Calculated properties

* Mn segregated at the Σ9 (221)[1-10] symmetric tilt grain boundary in fcc Cu, substitutional at a Cu site 3.4 Å from the GB plane, one solute per 0.77 nm²: r2SCAN (remark: this method missed its lab check) segregation energy from a substitutional site in bulk Cu (negative if bound) -0.03 eV